Calculated properties

At the DFT-r2SCAN level, SnAuCa in No. 44 shows an interband imaginary permittivity ε″ at 3 eV of 14 and an interband imaginary permittivity ε″ at 5 eV of 5.5.
At the r2SCAN+rVV10 level, AgICl$_5$ in No. 2 shows a theoretical smallest direct band-gap energy E$_g$,dir of 0.20 eV and a theoretical E$_g$ (with SOC) of 0.18 eV.
According to DFT-r2SCAN, Au$_4$Pd$_3$Ni in No. 139 has a max. atomic-sphere spin moment m$_s$ of 1.05 μB.
According to DFT-r2SCAN, Sc6SiP2Te3 in C2/m has a product of resistivity and electron mean free path along the least favourable axis of 50.6 ×10⁻¹⁶ Ω m².